r2SCAN+rVV10 with spin–orbit coupling predicts that Pt on S's site in free-standing monolayer 2H-MoS2 (remark: such values missed their lab check) has a (-1/0) CTL above the VBM of 1.89 eV, a (-1/0) CTL below the CBM of -0.16 eV and a defect level ε(0/-1) with respect to the vacuum level of -4.24 eV.
scalar-relativistic r2SCAN predicts that an isolated pair of neutral P and Nb atoms (lowest electronic state found, relative to the separate atoms) (remark: not checked against measurements) has an interaction energy ΔE_int at 1.1 Å of 70.04 eV, an interaction energy ΔE_int at 1.2 Å of 44.17 eV, an interaction energy ΔE_int at 1.3 Å of 27.42 eV, an interaction energy ΔE_int at 1.4 Å of 16.58 eV, an interaction energy ΔE_int at 1.5 Å of 9.391 eV and an interaction energy ΔE_int at 1.6 Å of 4.137 eV.